Simulation summary

formula; system; method; remark; result
HI* + O* → OH* + I* on NiAl (100), Al-terminated surface; -; RPBE//rev-vdW-DF2; not checked against measurements; reaction energy relative to isolated adsorbed species, without coadsorbate interactions -1.88 eV
the reaction cyclo[CH(SiI)CHCHCHCH]* → cyclo[CH(Si)CHCHCHCH]* + I* on Si/Ti-terminated Ti5Si3(0001); -; RPBE//rev-vdW-DF2; "not checked against measurements; the program warned about an electronic state"; reaction energy relative to isolated adsorbed species, without coadsorbate interactions -1.05 eV
the reaction SiHC(CH3)(NCH3)2* → SiC(CH3)(NCH3)2* + H* on Ni/Si-terminated NiSi(010) (axes b < a < c); -; RPBE//rev-vdW-DF2; "not checked against measurements; the surface itself rearranges; a pose that displaces a surface atom is lower"; reaction energy relative to isolated adsorbed species, without coadsorbate interactions -0.06 eV
dissociation of adsorbed BF2 into adsorbed BF and F on Ir(100); -; rev-vdW-DF2; not checked against measurements; reaction energy relative to isolated adsorbed species, without coadsorbate interactions 0.21 eV
the reaction Sc(cyclo[C(CH2)CHCHCHCH])* → Sc* + cyclo[C(CH2)CHCHCHCH]* on Sc/Si-terminated ScSi(010) (axes c < a < b); -; RPBE//rev-vdW-DF2; this method puts whole depositions too far uphill; reaction energy relative to isolated adsorbed species, without coadsorbate interactions 1.17 eV
dissociation of adsorbed OOH into adsorbed OH and O on Pt(111); -; rev-vdW-DF2; not checked against measurements; reaction energy relative to isolated adsorbed species, without coadsorbate interactions -1.83 eV
the reaction ZrI2* + H* → ZrI* + HI* on Al-terminated D023-ZrAl3(110); -; RPBE//rev-vdW-DF2; this method puts whole depositions too far uphill; reaction energy relative to isolated adsorbed species, without coadsorbate interactions 1.77 eV
Nb(110) with 0.8 F/nm² on the terrace; etch step *NbO + *F → NbOF(g) (the Nb is an adatom, and takes F from the terrace), 1.23 nm² slab cell; rev-vdW-DF2//r2SCAN+rVV10; "not checked against measurements; its electronic state is in doubt"; reaction energy excluding product desorption -0.28 eV